C3 Ti1 Zr2 (I4/mmm) by DFT (r2SCAN) -> formation energy -0.98 eV/atom
ordered Ti₂Mo₀.₅W₀.₅Al₃ (C2/m) by DFT (r2SCAN) -> formation energy -0.36 eV/atom
Ru4SnN2O (P-6m2) by OFR2 -> formation energy 0.20 eV/atom
Ag1 Ba1 La2 (P4mm) by AM05 -> formation energy -0.05 eV/atom
Ag2Pd3Zn (P4/mmm) by MS-B86bl -> formation energy -0.23 eV/atom
A15 Mo3Al (Pm-3n) by r²SCAN+rVV10 -> formation energy -0.25 eV/atom
Cs5AuS2Se (P4/mmm) by SevenNet-0 (machine-learned potential) -> formation energy -0.88 eV/atom
B2 ZnMn by hybrid DFT (HSE06) -> formation energy -0.07 eV/atom
K2 S4 Sb1 Sc1 (P2/m) by DFT (PBEsol) -> formation energy -1.28 eV/atom
BiTaO₄ (bismuth tantalate) (I4₁/a) by hybrid DFT (HSE06) -> formation energy -2.22 eV/atom
ScPd2Cu (I4/mmm) by DFT (PBEsol) -> formation energy -0.69 eV/atom
Ca2 Sn3 (Immm) by DFT (PBEsol) -> formation energy -0.55 eV/atom
ZrSe2S6 (C2/m) by r²SCAN+SOC (remark: doubtful: it includes the strain energy of another functional's geometry) -> formation energy -0.37 eV/atom
Ba1 Se2 Te1 (P4mm) by DFT (PBEsol) -> formation energy -1.07 eV/atom
Al1 Ti2 Zr3 (P4/mmm) by DFT (r2SCAN) -> formation energy -0.10 eV/atom
Hf2PdAl3 (R-3m) by hybrid DFT (HSE06) -> formation energy -0.71 eV/atom